Q: What does DFT-r2SCAN give for the (010) face of GaAl3As4 in Cm (4.0 Å thick film)?
A: The ionization potential is 5.92 eV.

Q: What does DFT-PBEsol give for neutral interstitial arsenic in cubic BAs (calculated in a cell of 32 atoms)?
A: The largest shift of a host atom is 1.094 Å.